First-principles data

We ran HSE on H_i in the interfacial region of SiO2 on Si(110) (0.3 Å into the Si from interface 1, bonded to 1 Si at charge +1, bonded to 1 Si at charge -1) (remark: one site in one model; a metastable level; its rebonding leaves an atom further out short of a bond; this method missed its lab check) and found that its 0/-1 trap level above the silicon valence band edge is 0.58 eV, its E_CBM(Si) − ε(0/-1) is 0.55 eV, its thermodynamic charge-state transition energy (0/-1) measured from the valence band top of amorphous SiO2 is 4.11 eV and its depth of the (0/-1) defect level below the conduction band edge of amorphous SiO2 is 3.36 eV.